Simulation summary

compound, symmetry, case, functional, remark, result
Li2SnS3, Imm2, -, DFT (PBEsol), -, reciprocal of the direction-averaged inverse hole effective mass 1.274 mₑ; modulus of rigidity (Hill average) 12.94 GPa; Young's modulus (Voigt–Reuss–Hill average) 34.46 GPa; ν_H 0.332; isotropic aggregate V_P 4.195 km/s
Au2AgCu, Cmmm, -, hybrid DFT (HSE06), -, volume per atom 16.3 Å3/atom
InGa2P3, I-4m2, -1.2% biaxial strain in the (001) plane, GFN1-xTB (tight binding), -, strain energy E_s 2.156 meV per atom; direction-averaged in-plane stress σ_ip (positive for tension) -1.246 GPa
Hf2Pt2Se7Te, P3m1, at 4 GPa, r²SCAN+rVV10, -, lowest Γ-point phonon frequency excluding acoustic modes (imaginary reported as negative) 25.65 cm⁻¹
BiIrPb2O6, No. 148, -, DFT-LDA, -, density of states within about 0.2 eV of the Fermi energy 0.502 states/eV per atom
Pb4SSe2Te, P-4m2, -, hybrid DFT (HSE06), -, calculated smallest direct gap 1.013 eV; reciprocal of the direction-averaged inverse hole effective mass 0.499 mₑ
Nb2TiN3, No. 186, -, PBEsol+DMFT, -, calculated band gap 0.00 eV
WNb2, No. 12, -, DFT (r2SCAN), -, density of states within about 0.4 eV of the Fermi energy 0.940 states/eV per atom
Na2Li2SeTe, No. 99, -, DFT (PBEsol), without LO-TO splitting, highest Γ-point phonon frequency 368 cm⁻¹
Au2RbCs3P2, No. 6, "biaxial ε_∥ = +3%, (001) plane", DFT (PBEsol), -, volume per atom 33.3 Å3/atom
Sc3Hf2AlRh6, Immm, -, BLYP, doubtful: it includes the strain energy of another functional's geometry, heat of formation -1.00 eV atom⁻¹
MgPb3Se2Te2, No. 160, -, DFT (r2SCAN), -, volume per atom 29.9 Å3/atom